First-principles data

TiTe4, (110)-cut slab, film thickness ~14 Å | DFT-LDA | density of states within about 0.2 eV of the Fermi level 0.280 states/eV per atom
tetragonal Y2ZrP3(100) surface (No. 139), 5.8-Å-thick slab | DFT (r2SCAN) | work function 3.69 eV
Cd4HgSe2Te3 (R3m), (010) surface, 4.5 Å film | r2SCAN+D3(BJ) | calculated smallest direct gap 2.141 eV
rhombohedral CuIrS2(11-20) surface (No. 166), 14.3-Å-thick slab | HSE12s | electron affinity 4.62 eV
MgZrPd2, (110) film, about 9 Å thick, with Ga for the outermost Mg | DFT-LDA (remark: doubtful) | density of states within about 0.2 eV of the Fermi level 0.629 states/eV per atom
cubic Fe3Ga (No. 223), Va_Ga⁰ defect, Ga-rich limit, 32-atom supercell | PET-OMat-S (machine-learned potential) | formation energy 2.86 eV
monoclinic YCuSTe(010) surface (No. 14), 3.7-Å-thick slab | r2SCAN+SOC (remark: doubtful: it includes the strain energy of another functional's geometry) | surface energy 0.63 J/m2
tetragonal Pu2Pd2In(100) surface (No. 127), 3.7-Å-thick slab | DFT-LDA (remark: not the ground state) | work function 3.28 eV
wurtzite-stannite Cu2HgGeS4 (Pmn21), Si substituting for Ge, 1 in 4 | DFT (PBEsol) | substitution energy -0.84 eV
Cd4ZnS4Te (R3m), Al substituting for Cd (site 4 of 4), 1 in 16 | hybrid DFT (HSE06) | substitution energy 0.21 eV
Mg4Sc3Ag (P4/mmm) | DFT (r2SCAN) | lattice constant a 3.496 Å | lattice constant c 14.35 Å | density 3.218 g/cm³ | mean distance to the nearest neighbour 3.013 Å | shortest distance between two atoms 2.905 Å
orthorhombic SnSSe (No. 49) | r2SCAN+D3(BJ) | lattice constant a 6.283 Å | lattice constant b 9.101 Å | lattice constant c 6.535 Å | density 4.083 g/cm³ | mean distance to the nearest neighbour 2.484 Å | mean distance from Sn to its 4 nearest neighbours 2.484 Å
triclinic ScSeS(100) surface (No. 2), 11.2-Å-thick slab | HISS (remark: doubtful: the k-mesh, or the interpolation on it, may be too coarse) | ionization potential 5.26 eV
rhombohedral MgLa2NbO6 (No. 148), N_O defect, 1/18 substitution | hybrid DFT (HSE06) | density of states within about 0.4 eV of the Fermi level 0.016 states/eV per atom
monoclinic Sc6SnSe5 (No. 12) | optPBE-vdW | density of states within about 0.4 eV of the Fermi level 0.584 states/eV per atom
trigonal MoAlN2 (No. 156) | DFT-LDA | density of states within about 0.4 eV of the Fermi level 0.601 states/eV per atom